{"formula": "amorphous SiO2 with 4.1 OH per nm²", "case": "reaction [C8H11O2Si]* + Mo(CO)6 → [C8H11O2Si]Mo(CO)5* + CO at a full inhibitor layer of trimethoxy(phenyl)silane (bound by SiPh(OMe)3 + H* → SiC8H11O2* + CH4O; 2.1 per nm²), less one molecule per cell,, 1.45 nm² cell", "xc": "r²SCAN+rVV10", "remark": "one patch of a glass that a learned potential made; the reference layer relaxed to a lower form; the slab has a lower form", "reacting Mo···O separation at the transition state [Å]": 2.79, "reacting Mo···C separation at the transition state [Å]": 2.84}
{"formula": "clean W(110) surface", "case": "reaction [CHO2]* + MoCl5 → Cl* + [CHO2]MoCl4* at a full inhibitor layer of HCOOH (bound by HCOOH → CHO2* + ½ H2; 7.4 per nm²), less one molecule per cell,, 1.48 nm² surface unit cell", "xc": "r²SCAN+rVV10", "reacting Mo···O separation at the transition state [Å]": 2.07, "reacting Mo···Cl separation at the transition state [Å]": 3.01, "reacting Cl···W separation at the transition state [Å]": 2.35}